Within GGA-PBEsol, KLiTa₂O₆ (space group No. 5) is found to have a min. K–1NN distance of 2.612 angstrom and a maximum distance from K to its first-shell neighbors of 3.273 angstrom.
KInP₂S₇ (space group No. 5) was studied in GGA-PBEsol (remark: doubtful), where its min. K–1NN distance equals 3.327 angstrom.